Computed values

Within rev-vdW-DF2//r2SCAN+rVV10, the reaction O-H* + HfCl4 → O-HfCl3* + HCl at a full inhibitor layer of HCOOH (bound by HCOOH + OH* → CHO2* + H2O; 4.1 per nm²), less one molecule per cell, on a-SiO2 with an OH site density of 4.1 sites/nm² (1.45 nm² of surface per supercell) (remark: not checked against measurements; one patch of a glass that a learned potential made; the slab has a lower form) is found to have an energy of the transition state with respect to the separated reactants of -0.27 eV, a transition-state energy relative to the adsorbed state of 0.62 eV, a change in transition-state energy on inhibition, inhibited minus uninhibited, most favourable site on each surface of 0.19 eV, an adsorbed-product state energy with respect to the isolated reactants of -0.57 eV and an E(separated products) − E(separated reactants) of -0.21 eV. Within r2SCAN, the Σ = 3 (111) symmetric tilt boundary about [1-10] in bcc molybdenum decorated with interstitial oxygen (coverage of 1 O per 0.17 nm² of grain boundary, strained in tension perpendicular to the boundary at 0 K without Poisson contraction, 30-site bicrystal supercell with a smallest lateral dimension of 4.5 Å and boundaries separated by 14 Å) is found to have a mean lateral stress (at the highest normal stress, tension positive) of 13.2 GPa and a shear stress on the boundary plane (at the highest normal stress) of 0.0 GPa. Within r2SCAN, an O atom (bonded to 2 In, 1 Ga and 1 Zn; 3.86 Å from the defect) at interstitial H (charge -1; as H on metal; nearest metals In at 1.7 Å, In at 2.0 Å, Ga at 2.6 Å, Ga at 2.7 Å and Ga at 3.5 Å) in amorphous In-Ga-Zn oxide (In:Ga:Zn = 3:2:1) (remark: such values missed their lab check; a learned potential made the glass; usually not the lowest form at this charge) is found to have an electric quadrupole coupling constant C_Q of the O-17 nucleus of -2.12 MHz and a quadrupolar asymmetry parameter η_Q of 0.46. Within r2SCAN+rVV10, benzotriazole adsorbed on bare monoclinic ZrO2(-111) (non-dissociative adsorption, θ = 0.75 nm⁻²) is found to have a surface deformation energy of 0.44 eV, a distortion energy of the adsorbate, E_dist,ads of 0.08 eV, an interaction energy (E_int) of the distorted fragments, adsorbate and surface of -2.23 eV and a nonlocal dispersion component of E_ads of -0.53 eV. the reaction MoO2Cl2(g) + 5/2 Si2H6(g) → MoSi2(s) + SiCl2(g) + 2 SiO(g) + 15/2 H2(g) was studied in r2SCAN+rVV10//rev-vdW-DF2 (remark: this method missed its lab check, putting depositions too far uphill), where its ΔE_el for the reaction equals 1.76 eV, its ΔG_rxn (200 °C, each gas at 1 bar) equals -2.39 eV, its ΔG_rxn (300 °C, each gas at 1 bar) equals -3.17 eV and its ΔG_rxn (400 °C, each gas at 1 bar) equals -3.96 eV. the oxidative addition reaction CoCl2 + H2 → CoH2Cl2 in the gas phase was studied in ωB97X-D3(BJ) (remark: a species has a lower, rearranged form; a species is a high-lying doublet, not what would really form), where its ΔS_rxn at 298 K and 1 bar equals -108.2 J/(mol K) and its vibrational zero-point term in Δ_rH equals 10.3 kJ mol⁻¹. oxygen interstitial near the heterointerface of an amorphous SiO2 film on amorphous InGaZnO4 (1.7 Å into the amorphous InGaZnO4 from interface 2, bonded to 1 O at charge +2, bonded to 1 Ga + 1 In + 1 Zn at charge -2, Fermi level at the VBM of amorphous InGaZnO4, against O2 molecules) was studied in HISS (remark: one site in one model; not converged with the cell's size; not checked against measurements), where its defect formation energy E_f for q = +2 equals -1.29 eV, its defect formation energy E_f for q = -1 equals 4.24 eV and its defect formation energy E_f for q = -2 equals 6.17 eV. Within HSE06 on r2SCAN geometries, an O atom (bonded to 4 In; 3.25 Å from the defect) at an O vacancy (charge 0; the missing O was bonded to 4 In; nearest metals In at 1.8 Å, In at 2.0 Å, In at 2.8 Å, In at 2.8 Å and In at 3.7 Å) in amorphous InZnO_x (In/Zn = 5/1) (remark: such values missed their lab check; a learned potential made the glass; the structure isn't a minimum in HSE06; it may ionize in a larger cell; includes a lasting rearrangement of the glass) is found to have an electric quadrupole coupling constant C_Q of the O-17 nucleus of 1.85 MHz. Within PBEsol ΔSCF on r2SCAN+rVV10 geometries, a surface Ti atom (bonded to 5 N, and to C of the adsorbate; 0.1 Å below the adsorbate-free surface's top heavy atom; one of 2 alike) beside intact adsorbed AlMe3 on bare TiN (100) substrate (adsorbate coverage of 0.86 per nm²) (remark: its lab check passed, but had no case like this) is found to have a Ti 2p3/2 binding energy shift relative to the substrate peak of 0.06 eV. Within r2SCAN-D4//rev-vdW-DF2, gaseous Al2(NEt2)2H4 in the saturated vapor over solid Al2(NEt2)2H4 (molecular solid, space group: P21/c, formula units per primitive cell: 2) (remark: the same calculation in rev-vdW-DF2 missed its lab check on differences between like compounds; melting and decomposition are ignored; this method overstates metal-organics' vapor pressures, on average over tenfold; a very soft mode may overstate the entropy and pressure) is found to have a vapor mole fraction y_i at P_sat = 1 Torr of 1. Within r2SCAN on HSE06 geometries, a V_Si-Li_i pair in Si (silicon) (charge +1, spin 1, about Cs symmetry, nucleus: Si with 4 Si at 2.35 to 2.36 Å, 3.65 Å from the atom with the most spin, mean of 2 alike) is found to have a Voronoi spin population of the atom of 0.032 electrons. the cleavage of the Si–H bond in the Si(GeH3)(SiH3)(OH)–H cluster model of SiGe by OH⁻ in aqueous solution (3 additional explicit H₂O, etchant at 1 mol L⁻¹, associative reaction path) was studied in ωB97M-V/SMD//B3LYP-D4 (remark: this method missed its lab check), where its in vacuo electronic energy contribution to the free energy of activation at 25 °C equals 65.1 kJ mol⁻¹, its continuum solvation contribution to the Gibbs energy of activation at 25 °C equals -6.5 kJ mol⁻¹, its ΔZPVE term in ΔG‡ (25 °C) equals -15.6 kJ mol⁻¹, its thermal enthalpy contribution to the Gibbs free energy of activation at 25 °C equals -3.7 kJ mol⁻¹ and its −TΔS‡ at 25 °C equals 11.3 kJ mol⁻¹. Within r2SCAN on r2SCAN+rVV10 geometries, intact adsorbed CH2 on adsorbate-free Ru(0001) (adsorbate coverage of 0.99 per nm²) is found to have a work function after adsorption of 4.83 eV. GaN (gallium nitride) (P63mc) (wurtzite phase, sheared on the (0001) plane in the [1-100] direction under 4 GPa constant confining pressure, remaining stresses relaxed, stress and strain measured from the hydrostatically compressed state) was studied in r2SCAN, where its strain along the plane normal under 1.4% shear equals 0.0 %, its strain along the plane normal under 3.5% shear equals 0.0 %, its strain along the plane normal under 7% shear equals 0.1 %, its strain along the plane normal under 10.5% shear equals 0.2 %, its strain along the plane normal under 14% shear equals 0.3 % and its strain along the plane normal under 17.5% shear equals 0.4 %. Within PBE0-D3(BJ)//ωB97X-D3(BJ), the gas-phase dissociative electron attachment e⁻ + HfO → Hf + O⁻ (remark: not checked against measurements; includes a large, rough spin-orbit shift; an atom's spin-orbit lowering may be too small) is found to have a thermodynamic threshold (T = 0 K) of 6.79 eV. C40 tantalum disilicide (P6222) was studied in TASK (remark: not checked against measurements), where its ρ₀λ product along a (constant mean free path approximation) equals 19.2 ×10⁻¹⁶ Ω m², its ρ₀λ product along c (constant mean free path approximation) equals 20.7 ×10⁻¹⁶ Ω m² and its product of bulk resistivity and electron mean free path, averaged over current directions, with constant mean free path equals 19.7 ×10⁻¹⁶ Ω m². Within HSE06 ΔSCF on r2SCAN geometries, a V_In-H_i pair in bixbyite indium oxide (Ia-3) (charge -2, on the In site with 6 O at 2.13 to 2.23 Å, atom: O with 3 In at 2.05 to 2.12 Å, 2.4 Å from the defect) (remark: such values missed their lab check) is found to have an E_B(O 1s) − E_B(O 1s, perfect crystal) of -1.50 eV. Within CCSD(T)//ωB97X-D3(BJ), electron-impact ion-pair formation from gas-phase MoBr2(CO) giving MoBr(CO)⁺ and Br⁻ (remark: not checked against measurements) is found to have a thermodynamic threshold (T = 0 K) of 7.66 eV. Within LAK on r2SCAN geometries, an In atom (bonded to 6 O; 2.90 Å from the defect) at an O vacancy holding one H (charge -1; as H on metal; the missing O was bonded to 2 In and 1 Ga; nearest metals In at 1.7 Å, In at 1.8 Å, In at 2.1 Å, In at 3.0 Å and In at 3.6 Å) in amorphous mixed oxide of indium, gallium and zinc in the atomic proportions 4:1:1 (remark: such values missed their lab check, which had only other elements; a learned potential made the glass; it may ionize in a larger cell; metals trap two of the electrons, and in HSE06 such forms are almost never as stable as charge +1; the sign means little, as η is near 1) is found to have a nuclear quadrupole interaction constant C_Q(¹¹⁵In) of 136 MHz. Within B3LYP-D4/C-PCM, HF-assisted hydrolysis of the Si–O bond in the SiO2 cluster model Si(OH)3-OSi(OH)3 in aqueous solution (3 additional explicit H₂O, etchant at 1 mol L⁻¹, associative reaction path) (remark: this method missed its lab check) is found to have a free energy rise between the two structures that determine the ωB97M-V barrier (25 °C) of 81.2 kJ mol⁻¹. Within harmonic transition-state theory on rev-vdW-DF2, CH2CCH* dissociation to CH2C* and CH* on the mixed Ni/Si termination of NiSi(010) (b < a < c setting) (remark: this method missed its lab check on barriers) is found to have a log10 of the forward rate constant in s⁻¹ at 200 °C of -4.1, a log10 of the forward rate constant in s⁻¹ at 300 °C of -1.0, a log10 of the forward rate constant in s⁻¹ at 400 °C of 1.1 and a log10 k_b (s⁻¹ per site, unit coverages) at 300 °C of -1.3. *Al(CH3CH(CH2)CH3)3F → *Al(CH3CH(CH2)CH3)2F + *CH3CH(CH2)CH3 on RuAl(100) (Al-terminated) was studied in r2SCAN+rVV10//rev-vdW-DF2 (remark: the same calculation in rev-vdW-DF2 missed its lab check; only an estimate, as no saddle converged), where its activation barrier relative to the adsorbed reactant equals 1.06 eV. the aqueous conversion of [CeF3(OH)(H2O)2]⁻ (trigonal prismatic, doublet) to [CeF3(OH)(H2O)3]⁻ (capped octahedral, doublet) (balancing H2O in the liquid state) was studied in ωB97M-V/SMD//B3LYP-D4 with 12 explicit outer waters and a learned potential's vibrations (remark: not checked against measurements; unsure by about 10 kJ/mol), where its standard Gibbs energy difference (products − reactants) at 25 °C equals 1.0 kJ mol⁻¹. a two-atom system of uncharged H and Ta in free space (lowest state identified, spin-unrestricted SCF) was studied in scalar-relativistic CCSD(T) (remark: unlike r2SCAN's), where its number of spin-up minus spin-down electrons with the atoms 1.4 Å apart equals 2.